Calculated properties

TaRhCoPt (Pmmm), -1% uniaxial strain along [001] / DFT-LDA / net magnetic moment μ: 0.1 Bohr magnetons per atom
trigonal NbTi2SnS8 (P3m1) / r2SCAN-L / electronic DOS in a window of about ±0.4 eV centered on the Fermi energy: 0.323 states/eV per atom